{"compound": "thermal ALD of PtSi on Si-terminated PtSi(011) (axes b < a < c) from Pt(CH3)2(cod), then Si2Cl6, then H2", "system": "doses: 10 Pa for 2 s then 100 Pa for 10 s then 100 Pa for 10 s, with 5 s purges, cod: 1,5-cyclooctadiene", "method": "a mean-field microkinetic model on RPBE//rev-vdW-DF2 (worse than guessing on published processes)", "remark": "this model missed its lab check; growth from the precursor alone may be false; the model has no sink for the precursor's carbon, so any that stays limits growth; some by-products' volatility is assumed; no growth of PtSi, with solid C favoured; that may be false, as this functional puts deposition too far uphill", "net Pt growth per cycle at 300 °C [atoms/nm²]": 0.0055, "net Si growth per cycle at 300 °C [atoms/nm²]": 0.00}
{"compound": "thermal ALD of Pt on Pt(111) from Pt(acac)2, then B2H6", "system": "doses: 10 Pa for 2 s then 100 Pa for 10 s, with 5 s purges, acac: acetylacetonate", "method": "a mean-field microkinetic model on r2SCAN+rVV10//rev-vdW-DF2 (worse than guessing on published processes)", "remark": "this model missed its lab check; the model has no sink for the precursor's carbon, so any that stays limits growth; saturation is unsure, as dense layers rebuild the surface; unlimited, CVD-like growth from an endless supply of gas, with solid B favoured", "net Pt growth per cycle at 400 °C [atoms/nm²]": 0.25}